DFT results

| Formula | Symmetry | Case | Theory | Remark | Magnetic moment per atom [μB/atom] | experiment |
|---|---|---|---|---|---|---|
| CrRh₂Te₄ | C2/m, monoclinic | (100)-plane biaxial strain: -2% | BEEF-vdW | - | 0.42 | - |
| Pt2PdMn3 | P3m1 | - | rMS-RPBEl | not the ground state | 2.13 | - |
| ZnMn₂SnO₆ | R3, rhombohedral | in the ferromagnetic phase | HSE | - | 0.80 | - |
| NpSO₅ | - | two-dimensional crystal, strained +1.2% along both in-plane axes | HSE | - | 0.14 | - |
| beta-oxygen | R3̄m, rhombohedral | (0001)-plane biaxial strain: +1% | HSE06+D3 | - | 1.00 | - |
| MnNi₆Ga | P6̄m2, hexagonal | - | r²SCAN | - | 0.84 | - |
| corundum-type V2O3 | R-3c | - | SCAN | - | 0.80 | - |
| D019 Fe₃Ge | P6₃/mmc, hexagonal | - | PBEsol+SOC | - | 1.62 | saturation moment per atom = 1.43 μB (Ni3Sn type) |
| C₁₂H₁₂Br₂Cl₂CuN₂ | P1̄, triclinic | (001)-plane biaxial strain: +3% | N12-SX | - | 0.03 | - |
| Fe₇Re₆ | R3̄m, rhombohedral | - | HSE12 | - | 1.68 | - |
| VMoS₂Te₂ | R3m, rhombohedral | - | LDA | - | 0.12 | - |
| Mo₂MnS₂Se₄ | P3m1, trigonal | - | MN15-L | not the ground state | 0.33 | - |
| La2CoO4 | Cmce | spins alternating (001) planes | r²SCAN | - | 0.00 | - |
| C5H13Cl3N2Mn | P21 | - | PBEsol+SOC | - | 0.21 | - |
| Gd₂CuO₄ (gadolinium cuprate) | I4/mmm, tetragonal | external pressure of 4 GPa | GGA-PBEsol | - | 2.00 | - |
| Ru2Ir9Co | P4/mmm | at 1.5 GPa | BLYP | - | 0.06 | - |